First-principles data

transition-state theory on optB88-vdW//r²SCAN+rVV10 run on W (110), bare, reaction [C4H9S]* + HfCl4 → Cl* + [C4H9S]HfCl3 at a full inhibitor layer of butanethiol (bound by BuSH → C4H9S* + ½ H2; 6.1 per nm²), 10 Pa gas pressure, 1.48 nm² cell (remark: not checked against measurements; from a constrained structure, not a true saddle; the top may be a constrained point on the way into the layer; with estimated vibrations) finished: log10 of the rate constant of the reaction from the adsorbed state in s⁻¹ (250 °C) = -29.1
transition-state theory on HSE06-D3(BJ)//r²SCAN+rVV10 run on amorphous HfO2 with 6.7 OH/nm², reaction HfCl4 → HfCl3* + Cl* at a full inhibitor layer of 1-hexyne (bound by BuCCH + OH* → C6H9* + H2O; 5.0 per nm²), less one molecule per cell,, 10 Pa gas pressure, 1.19 nm² cell (remark: not checked against measurements; from a constrained structure, not a true saddle; one patch of a glass that a learned potential made; the top may be a constrained point on the way into the layer; with estimated vibrations) finished: log10 of the rate constant of the reaction from the adsorbed state in s⁻¹ (250 °C) = 8.5
transition-state theory on HSE06-D3(BJ)//r²SCAN+rVV10 run on hydroxylated wurtzite ZnO(0001), with 5.6 bridging OH per nm², reaction MoCl5 → MoCl4* + Cl* at a full inhibitor layer of (dimethylamino)trimethylsilane (bound by SiMe3(NMe2) + H* → SiC3H9* + C2H7N; 2.8 per nm²), 1.44 nm² cell, gas at 10 Pa (remark: not checked against measurements; from a constrained structure, not a true saddle; its electronic state is in doubt; the polar slab has an unscreened field; the top may be a constrained point on the way into the layer; with estimated vibrations) finished: log10 of the rate constant of the reaction from the adsorbed state in s⁻¹ (400 °C) = 7.4
transition-state theory on rev-vdW-DF2//r²SCAN+rVV10 run on bare Ru(0001), reaction [C7H5O2]* + Ru(tmm)(CO)3 → [C7H5O2]Ru(tmm)(CO)2* + CO (Ru(tmm)(CO)3 = tricarbonyl(trimethylenemethane)ruthenium) at a full inhibitor layer of benzoic acid (bound by PhCOOH → C7H5O2* + ½ H2; 1.9 per nm²), 1.57 nm² cell, gas at 10 Pa (remark: not checked against measurements; an unconfirmed saddle; with estimated vibrations) finished: log10 of the rate constant of the reaction from the adsorbed state in s⁻¹ (250 °C) = -4.6